Within rev-vdW-DF2, a bilayer of α-In2Se3-type Al2Se3 (fourfold side down) sliding from AbBcA BaAcB to AbBcA CbBaC stacking (sites lettered from the bottom, anions in capitals) (remark: not checked against measurements; rough, as the gap is nearly or fully closed) is found to have a change in electrostatic potential difference across the slab (vacuum above minus vacuum below) of 10.4 mV and a 2D switchable OOP polarization (half the absolute change in dipole moment per area) of 0.046 pC/m. a WSSe/WSSe bilayer whose lower layer has its Se side up and upper layer its Se side down (S-W-Se then Se-W-S from the bottom), sliding from AbA BcB to AbA CaC (compressive normal stress of 1 GPa across the layers, letters run bottom to top, capital letters denote anions) was studied in HSE06-D3(BJ) on r²SCAN+rVV10 geometries (remark: not checked against measurements), where its change in electrostatic potential difference across the slab (vacuum above minus vacuum below) equals 89.9 mV and its 2D switchable OOP polarization (half the absolute change in dipole moment per area) equals 0.398 pC/m. Within HSE06-D3(BJ) on r²SCAN+rVV10 geometries, the ZrSSe-on-SnS2 bilayer, with the ZrSSe layer ordered Se-Zr-S upward, going from AbC AbC to AbC BcA stacking by sliding (stacking listed bottom to top, anions in uppercase, layers strained to a common in-plane lattice constant) (remark: not checked against measurements) is found to have a change in electrostatic potential difference across the slab (vacuum above minus vacuum below) of 42.8 mV and a 2D switchable OOP polarization (half the absolute change in dipole moment per area) of 0.189 pC/m. an antiparallel bilayer of CdI2-type ZnBr2 on ZrSe2 sliding from AbC AcB to AbC BaC stacking (stacking listed bottom to top, anions in uppercase, layers strained to a common in-plane lattice constant) was studied in LDA (remark: not checked against measurements; rough, as the gap is nearly or fully closed), where its change in electrostatic potential difference across the slab (vacuum above minus vacuum below) equals -122.0 mV, its 2D switchable OOP polarization (half the absolute change in dipole moment per area) equals 0.540 pC/m, its sliding barrier out of AbC AcB stacking equals 21.37 meV per unit cell, its sliding energy barrier per unit area, starting from AbC AcB stacking equals 1.817 meV Å⁻², its sliding barrier out of AbC BaC stacking equals 5.26 meV per unit cell and its peak interlayer shear stress out of AbC AcB stacking equals 373 MPa.